Calculated properties

At the HSE06+D3(BJ) level, C₁₂H₁₂I₄CuN₂ (P-1) (remark: doubtful: a missing or small moment may come from starting with too little spin, or none) shows a mean density of states in a window of roughly ±0.4 eV centred on E_F of 0.054 states/eV per atom.
According to vdW-DF3-opt2, ScZr₄TiPb₄ (P4/m) has a formation enthalpy of -0.17 eV atom⁻¹.
According to HLE17, GeH3Cl (Cmc21) (at 1 GPa) has a calculated minimum direct band gap of 5.966 eV.
According to HSE06+D3, AuFeIBr₃ (P1) has a calculated band gap of 1.82 eV.